First-principles data

formula	space group	system	theory	remark	result
AgPd$_{2}$Sb	Fm-3m	(110) surface, 6.8 Å thin film	LDA	doubtful: it includes the strain energy of another functional's geometry	surface energy σ 1.14 J m⁻²
Al$_{3}$Ti$_{4}$	Cmmm	silicon substitutional on aluminum, site fraction 1/12	r2SCAN+rVV10	-	electronic DOS in a window of about ±0.4 eV centered on the Fermi energy 0.598 states/eV per atom
PtCo$_{2}$	Pnma	(100) surface, 10.3 Å thin film	PBEsol	-	electron work function 4.78 eV
hR24-tungsten triboride	-	(10-10) surface, 7.5 Å thin film	r2SCAN+SOC	-	electron work function 5.52 eV
Cu$_{4}$MgP$_{2}$	P4$_{2}$/mnm	(001) surface, 9.3 Å thin film	r2SCAN	-	surface energy σ 0.98 J m⁻²
Tl$_{3}$Cs$_{2}$Cl$_{5}$	C2/m	(010) surface, 6.8 Å thin film	PBEsol	-	EA 1.87 eV
ScSrP	P4/nmm	-	r2SCAN	-	cell length a 4.198 Å; unit cell dimension c 9.725 Å
hexagonal SnMn$_{3}$	P6$_{3}$/mmc	germanium substitutional on tin, site fraction 1/6	PBEsol	-	substitutional energy -0.49 eV
Al$_{6}$P$_{2}$AsSb$_{3}$	P3m1	-	PBEsol	-	theoretical widest DOS gap near the Fermi level E$_{F}$ 0.204 eV; theoretical HOMO-LUMO gap 0.204 eV
Cr$_{4}$ZnCuS$_{8}$	I-4m2	neutral copper-on-chromium antisite defect, 28-site supercell	BLYP	-	electronic DOS in a window of about ±0.4 eV centered on the Fermi energy 0.397 states/eV per atom; spin polarization near the Fermi level 63.87 %; total magnetic moment per cell 17.12 Bohr magnetons; largest local spin magnetic moment μ$_{spin}$ 2.824 Bohr magnetons
Zn$_{3}$Zr$_{4}$Hf	P4/mmm	vanadium substitutional on zirconium (next to 4 Hf, 4 Zn and 4 Zr), site fraction 1/16	PBEsol	-	substitutional energy 0.84 eV
Al$_{2}$Cu$_{4}$Y	I4/mmm	nickel substitutional on copper, site fraction 1/16	SevenNet-0 (machine-learned potential)	-	substitutional energy -0.34 eV
InBi	P4/nmm	Ru substituting for In, 1 in 16	AM05	doubtful: it includes the strain energy of another functional's geometry	substitutional energy 1.27 eV
InCuAg$_{3}$	Pnma	(100) surface, 13.9 Å thin film	vdW-DF2	-	electron work function 4.65 eV
K2AlF6	-	(10-10) film, about 10 Å thick (on the ordered crystal's own axes), with Cs for the outermost K	WC	-	electronic DOS in a window of about ±0.2 eV centered on the Fermi energy 1.551 states/eV per atom
Al$_{3}$CuPt$_{4}$	Fmmm	(100) surface, 5.9 Å thin film	HSE06	doubtful	electronic DOS in a window of about ±0.2 eV centered on the Fermi energy 0.327 states/eV per atom
Sn$_{2}$NbSe$_{5}$S	Cm	-	HISS	-	electronic DOS in a window of about ±0.4 eV centered on the Fermi energy 0.142 states/eV per atom
ordered Mg$_{0.25}$Cd$_{0.5}$Zn$_{0.25}$Te$_{0.5}$S$_{0.5}$	Cmm2	-	HSE06	-	formation energy -0.79 eV per atom
Co$_{8}$Ir	I4/mmm	(001) surface, 7.0 Å thin film	HSEsol	doubtful: it includes the strain energy of another functional's geometry	surface energy σ 2.32 J m⁻²
Ca2GaBi4	I4/mmm	-	r2SCAN	-	cell length a 6.716 Å; unit cell dimension c 9.646 Å
Pd5Ge	C2/m	Pt substituting for Pd (next to 2 Ge and 9 Pd), 1 in 30	LDA	doubtful: it includes the strain energy of another functional's geometry	substitutional energy 0.15 eV
AuAs2F12	P-1	O substituting for F (site 5 of 6), 1 in 24	rVV10	-	substitutional energy 1.57 eV
Rh$_{3}$BaGe$_{2}$	Imma	neutral germanium-site vacancy, 36-site supercell	optB88-vdW	-	electronic DOS in a window of about ±0.4 eV centered on the Fermi energy 0.457 states/eV per atom
AcI$_2$O$_4$Sr$_2$Y	No. 38	-	r2SCAN	-	electron effective mass 0.58 m_e